Computed values

- cation-first MgZnSe<sub>2</sub>/Ga<sub>3</sub>InAs<sub>4</sub> interface with Ga<sub>3</sub>InAs<sub>4</sub> under +0% strain: GGA-PBEsol size of the barrier's strain 0.315 %